DFT results

## bare Cu(111) versus amorphous SiO2 with 4.1 OH per nm², initial uptake of TaCl5 after the inhibitor (dimethylamino)trimethylsilane (100 Pa; a full layer wherever it stays), precursor at 10 Pa
transition-state theory on optB88-vdW//r2SCAN+rVV10 (no better than guessing on published processes) results
remark: r2SCAN+rVV10 missed its lab check on sticking probabilities; first steps on ideal surfaces, not a film's selectivity; one patch of a glass that a learned potential made; the limits are for a further step that takes 1 s or no time; the slab has a lower form; this approach missed its lab check on selectivity
lower limit of the common logarithm of the Cu(111)-to-SiO₂ uptake-rate ratio at 250 °C: 6.7
upper limit of log10(R_Cu(111)/R_SiO₂) for uptake at 250 °C: 11.5